Sr3SeTe2 (Immm), (001) surface, 13.8 Å film | r²SCAN | valence band maximum below the vacuum level 4.49 eV
HfSnS4 (C2/m), As substituting for S (next to 2 Hf and 1 Sn), 1 in 24 | SevenNet-l3i5+D3(BJ) (machine-learned potential) | substitution energy E_sub 2.08 eV